Simulation summary

| Compound | System | Method | Remark | Result |
|---|---|---|---|---|
| a-InGaZnO₄ (cooling rate 3 K/ps) | H atom (neighbours Zn at 1.67 Å (which has 4 O), Zn at 1.71 Å (3 O); nearest O at 2.26 and 2.35 Å) with the most spin in its sphere at interstitial H (charge 0; as H on metal; nearest metals Zn at 1.7 Å, Zn at 1.7 Å, Ga at 2.8 Å, In at 3.1 Å and In at 3.2 Å) | LAK on r²SCAN geometries | a learned potential made the glass; the structure isn't a minimum in HSE06; this form is never the stable one in HSE06 | l = 0 component of the spin population in the atom's PAW augmentation sphere 0.173 electrons |
| amorphous SiO₂ surface with Si-CH₃ species at an areal density of 4.1 nm⁻² | surface Si atom (bonded to 3 O, and to F of the adsorbate; 1.3 Å below the adsorbate-free surface's top heavy atom) beside reacted ClF3 (split into ClF (with no bond to the surface), CH3F (with CH3 from the slab, with no bond to the surface) and F (on Si)), at a coverage of 0.69/nm² | HSE06 ΔSCF on r²SCAN+rVV10 geometries | its lab check passed, but had no case like this; one small patch, and a learned potential made the glass; other products may be lower | Si 2p3/2 core ionization energy (relative to the vacuum level of the surface with no adsorbate, calibrated using one experimental peak) 108.68 eV; Si 2p3/2 chemical shift referenced to the substrate's own Si 2p3/2 line 0.57 eV |
| monoclinic HfO₂ | molybdenum at an interstitial site, charge +3, spin 1/2, about C1 symmetry, nucleus: O with 1 Mo at 2.04 Å and 3 Hf at 2.17 to 2.18 Å, 2.04 Å from the atom with the most spin | r²SCAN on HSE06 geometries | - | ¹⁷O quadrupolar coupling constant CQ 3.04 MHz; spin density integrated over the atom's Voronoi cell 0.056 electrons |
| O-precovered Ru(0001) (0.25 ML, hcp sites, 2×2) | surface Ru atom (bonded to 9 Ru, and to N of the adsorbate; 1.2 Å below the adsorbate-free surface's top heavy atom) beside intact adsorbed NH3, at a coverage of 0.99/nm² | r²SCAN+rVV10 | - | minimum Ru–Ru bond length 2.58 Å; maximum Ru–Ru bond length 2.71 Å; r(Ru_surf–N_ads) 2.18 Å |